DFT results

Within PET-MAD-S 1.6 (machine-learned potential), La$_{4}$PSe$_{3}$ (space group I4/mmm, no. 139) (+0.75% (001) biaxial strain) is found to have a total energy per atom referenced to zero strain of 1.805 meV/atom and an average in-plane stress (tensile positive) of 1.342 GPa. Within DFT (r2SCAN), PtI2Br (space group C2/c) (+1% biaxial strain in the (001) plane) is found to have a total energy per atom referenced to zero strain of 0.395 meV/atom and an average in-plane stress (tensile positive) of 0.220 GPa.